| crystal | symmetry | system | functional | result | experiment |
|---|---|---|---|---|---|
| BiSiTe3 | R-3 | - | r2SCAN+rVV10 | density 6.12 g/cm³; energy above competing phases -39 meV/atom; cohesive energy 3.20 eV/atom | - |
| LaPt3 | Pm-3m, No. 221 | - | r2SCAN | density 16.07 g/cm³; cohesive energy 6.13 eV/atom; states at Fermi level 0.584 per eV per atom | - |
| Co2NiSi | F-43m, No. 216 | - | r2SCAN | density 7.89 g/cm³; energy above competing phases 95 meV/atom; cohesive energy 4.92 eV/atom; states at Fermi level 0.43 per eV per atom | - |
| Pt8Cu3Ag5 | R-3m, No. 166 | - | r2SCAN+rVV10 | density 15.95 g/cm³; energy above competing phases 1 meV/atom; cohesive energy 4.94 eV/atom; states at Fermi level 0.38 per eV per atom | - |
| CuSc2InS4 | Pmma | - | r2SCAN+rVV10 | density 4.11 g/cm³; cohesive energy 4.95 eV/atom | - |
| Ni4Ga3Sn2 | I4/mmm | - | PBEsol | density 8.63 g/cm³; energy above competing phases 98 meV/atom; states at Fermi level 0.46 per eV per atom | - |
| CsTa8Si2Te8 | P422, No. 89 | - | r2SCAN | density 8.18 g/cm³; energy above competing phases -20 meV/atom; cohesive energy 5.51 eV/atom; states at Fermi level 0.13 per eV per atom | - |
| ScSbSe3 | Fddd | - | r2SCAN+rVV10 | density 5.09 g/cm³; energy above competing phases 45 meV/atom; cohesive energy 4.11 eV/atom | - |
| Zr7RhInSn | P4/mmm, No. 123 | - | PBEsol | density 7.86 g/cm³; energy above competing phases 35 meV/atom; states at Fermi level 0.94 per eV per atom | - |
| KMgBi | P4/nmm | - | r2SCAN | density 4.48 g/cm³; energy above competing phases -148 meV/atom; cohesive energy 2.24 eV/atom | - |
| TiN | - | - | r2SCAN+rVV10 | density 5.45 g/cm³; cohesive energy 6.88 eV/atom; states at Fermi level 0.402 per eV per atom | density 5.29 g/cm³, cohesive energy 6.63 eV per atom (cubic, atomization energy from thermochemical data at 298 K) |
| Ca5Lu5Co2Ni14GaSi3 | P-1 | - | r2SCAN | density 7.95 g/cm³; energy above competing phases 89 meV/atom; cohesive energy 4.51 eV/atom; states at Fermi level 0.57 per eV per atom | - |
| Li4BaSrCaSi2N6 | P1, No. 1 | - | r2SCAN | density 3.65 g/cm³; energy above competing phases 57 meV/atom; cohesive energy 4.37 eV/atom | - |
| CrNbO4 | I4_1md, No. 109 | - | r2SCAN | density 5.33 g/cm³; energy above competing phases 9 meV/atom; cohesive energy 6.25 eV/atom | - |
| Re5C2N2 | P63mc | no spin | r2SCAN | density 16.49 g/cm³; cohesive energy 6.93 eV/atom; states at Fermi level 0.228 per eV per atom | - |
| Li7TaO6 | R3, No. 146 | - | r2SCAN | density 4.21 g/cm³; energy above competing phases 36 meV/atom; cohesive energy 4.94 eV/atom | - |